DFT results

Within GGA-PBEsol, tetragonal Co1 Ga2 (space group P4/mmm) (-1% (110) biaxial strain) is found to have a DOS near EF (about ±0.2 eV) of 0.534 states/eV per atom, a mean magnitude of the group velocity on the Fermi surface of 5.393 10⁵ m/s, an orientationally averaged unscreened plasma frequency of 5.902 eV, a mean ρ0 × λ over crystal directions of 9.077 10⁻¹⁶ Ω m², a strain energy of 2.148 meV atom⁻¹ and an average in-plane normal stress (+ tensile, − compressive) of -2.438 GPa.
hexagonal Al1 C2 (space group P6/mmm) (same cell size and shape as AlB2) was studied in GGA-PBEsol, where its DOS near EF (about ±0.2 eV) equals 0.426 states/eV per atom and its mean magnitude of the group velocity on the Fermi surface equals 8.573 10⁵ m/s.
Within LDA, Cs2KMoBrF5 (space group I4mm) (-1.5% biaxial strain in the (001) plane) is found to have a net spin moment of 0.30 μB/atom.
La3AlO (space group Pm-3m) was studied in r²SCAN, where its atomic volume equals 25.6 Å3/atom.